Task: estimate the MS0 result for Pt3ReSc2Si4 (P-4m2, No. 115).
Answer: density of states within about 0.2 eV of the Fermi level 0.397 states/eV per atom

Task: estimate the r2SCAN result for AgAlSeSO8 (C2/m) (C2/m order with 100% unlike pairs) (remark: doubtful).
Answer: hole mass (harmonic mean over directions) 5.927 m_e

Task: estimate the PBEsol result for BiAuNa2 (Cmcm, No. 63).
Answer: elastic Debye temperature 152.2 K

Q: What does r2SCAN give for NbMn8Fe3 (P3m1) (remark: doubtful: it relaxed to a cell whose proportions differ from the given one's by over 8%)?
A: The density of states within about 0.4 eV of the Fermi level is 0.754 states/eV per atom, the spin polarisation near the Fermi level is -20.98 %, the shear modulus (Hill average) is 78.12 GPa, the Young's modulus (Hill average) is 174.4 GPa, the elastic constant C11 is 171.4 GPa and the elastic constant C12 is 8.76 GPa.

Q: What does HSE06 give for Ba2Zn2GeSn (P-6m2, No. 187) (+3% axial strain along [0001] at fixed cross-section)?
A: The calculated band gap is 0.0 eV.

Q: What does mBEEF give for GaTlCr4 (P4/nmm, No. 129)?
A: The magnetic moment is 0.8 μB per atom.

Q: What does r2SCAN+D3(BJ) give for Ta2MoS5Se (Cm)?
A: The lattice constant a is 5.717 Å, the lattice constant b is 9.878 Å, the lattice constant c is 6.417 Å, the density is 6.687 g/cm³, the mean distance to the nearest neighbour is 2.442 Å and the β of the conventional cell is 107.2 °.

Q: What does HSE06 give for Ti2VSi2C5 (P3m1, No. 156) (+1.5% (11-20) biaxial strain) (remark: doubtful: the cells may be in different spin or electronic states, so their differences needn't come from the stated change)?
A: The magnetic moment is 0.1 μB per atom.

Q: What does PBEsol give for ZnCdBeSe3 (Imm2, No. 44) (-2.4% uniaxial deformation along [010])?
A: The volume is 22 Å³ per atom.

Q: What does PBEsol+D3(BJ) give for BiMgRbCl6 (P312, No. 149) (under an applied pressure of 4.5 GPa)?
A: The volume is 26 Å³ per atom.

Q: What does MACE-MPA-0 (machine-learned potential) give for PdCo4Mn2 (R3m, No. 160) (remark: without LO-TO splitting)?
A: The highest zone-center phonon is 232 cm⁻¹.

Q: What does SevenNet-l3i5 (machine-learned potential) give for Nb3Ta8 (C2/m, No. 12) (biaxially strained by -3% in the (001) plane, cell otherwise fixed)?
A: The energy relative to the unstrained cell is 44.23 meV/atom and the mean in-plane stress, positive in tension is -13.72 GPa.